## Sn3ZnAu3 (11-20) surface (R-3), 7.9 Å thick layer
r2SCAN+SOC results
surface energy: 0.5 J/m2

## FeRu2Ta (110) surface (Fm-3m), 4.3 Å thick layer
PET-OMat-S (machine-learned potential) results
surface energy: 2.3 J/m2

## BiCuBa (11-20) surface (P-6m2), 6.9 Å thick layer
HISS results
remark: doubtful: it includes the strain energy of another functional's geometry
surface energy: 0.6 J/m2

## HgMgS2 (11-20) surface (R-3m), 3.9 Å thick layer
PBEsol results
surface energy: 0.2 J/m2

## HfS (110) surface (I41md), 11.9 Å thick layer
PBEsol results
surface energy: 1.9 J/m2

## CsCl-type IrSc (110) surface, 11.3 Å thick layer
SCAN+rVV10 results
remark: doubtful: it includes the strain energy of another functional's geometry
surface energy: 2.4 J/m2

## Ni4Cr (110) surface (I4/m), 7.8 Å thick layer
PBEsol results
surface energy: 3.0 J/m2

## ZnTiZr4 (100) surface (Cmmm), 10.8 Å thick layer
r2SCAN+SOC results
surface energy: 1.6 J/m2